[HSE06 on r2SCAN geometries] Ti-doped 4H-SiC (P6₃mc, 3.0×10²¹ cm⁻³, 6.25% of C sites substituted), charge-neutral periodic doping, quasicubic site bonded to 4 silicon atoms, cell fixed to the undoped r2SCAN lattice, dopant site symmetry m, no spin-orbit interaction (remark: not checked against measurements; the structure may be peculiar to so small a cell): calculated mean energy of the second-lowest Ti d level in the gap (above the valence band edge) = 1.82 eV, calculated bottom of the second-lowest Ti d level in the gap (above the valence band edge) = 1.65 eV, calculated top of the second-lowest Ti d level in the gap (above the valence band edge) = 2.07 eV, filling of the second-lowest Ti d level in the gap = 100 %, share on Ti of the second-lowest Ti d level in the gap = 49 %